GGA-PBEsol predicts that Cs4O8SeTe (Cmmm) (remark: doubtful: the cell and its end members may not have kept one structure) has an energy of mixing from Cs2TeO4 and Cs2SeO4 in the I4/mmm structure of 3.384 meV/atom.